Calculated properties

Formula; Space group; System; experiment; Method; Result
body-centered tetragonal ZnO; -; (100) surface, film thickness 11.0 Å; ZnO (P63mc): electron affinity = 4.3 eV; PBEsol+D3(BJ); electron affinity χ 4.6 eV
TeSO6; R-3; neutral Te vacancy, 32-atom cell, from the pure elements; -; MACE-MPA-0 (machine-learned potential); formation enthalpy 8.1 eV